Within r²SCAN, neutral V_O (next to 3 Al and 1 Cu) in ScCu2AlO4 (P-3m1, #164) (32-atom cell, from the pure elements) is found to have a defect formation enthalpy ΔHf of 5.87 eV.
Within PBE, a neutral Pt interstitial in orthorhombic PtSi (Pnma) (32-atom cell, Si-rich) is found to have a defect formation enthalpy ΔHf of 3.14 eV.
Within SCAN, neutral V_Mo (site 1 of 3) in WMo3S6Se2 (Cm, #8) (24-atom cell, from the pure elements) (remark: doubtful: it includes the strain energy of another functional's geometry) is found to have a defect formation enthalpy ΔHf of 5.81 eV.
Neutral V_Si (site 4 of 5) in SiGe (Cm, #8) (30-atom cell, Ge-rich) was studied in PBE, where its defect formation enthalpy ΔHf equals 2.69 eV.
Within PET-OMAD-S (machine-learned potential), a neutral Cu vacancy in RbCu4S3 (P4/mmm) (32-atom cell, from the pure elements) is found to have a defect formation enthalpy ΔHf of 0.27 eV.
Within rVV10, a neutral Cl vacancy in beta-MgCl2 (P-3m1) (under +1% of biaxial strain in the (0001) plane, 27-atom cell, Mg-rich) is found to have a defect formation enthalpy ΔHf of 1.57 eV.
Neutral Nb_Mo in NbMoS2Se2 (P-6m2, #187) (24-atom cell, from the pure elements) was studied in PBE+D3(BJ), where its defect formation enthalpy ΔHf equals -0.33 eV.
Neutral V_As (site 1 of 5) in Al6PAs5 (P3m1, #156) (36-atom cell, from the pure elements) was studied in LDA, where its defect formation enthalpy ΔHf equals 3.91 eV.
Within r²SCAN, neutral Pt_Sb in half-Heusler MnPtSb (24-atom cell, from the pure elements) is found to have a defect formation enthalpy ΔHf of 1.69 eV.
Within r²SCAN, neutral V_Ti (next to 3 C and 3 N) in Ti4CN3 (R-3m, #166) (32-atom cell, from the pure elements) (remark: doubtful: it includes the strain energy of another functional's geometry) is found to have a defect formation enthalpy ΔHf of 5.38 eV.
Within PBEsol, neutral Cu_i in La3CuGeSe7 (P63, #173) (24-atom cell, from the pure elements) (remark: doubtful: it includes the strain energy of another functional's geometry) is found to have a defect formation enthalpy ΔHf of 1.21 eV.
Neutral Li_i in LiBiO3 (R-3, #148) (40-atom cell, from the pure elements) was studied in rev-vdW-DF2 (remark: doubtful: it includes the strain energy of another functional's geometry), where its defect formation enthalpy ΔHf equals -2.74 eV.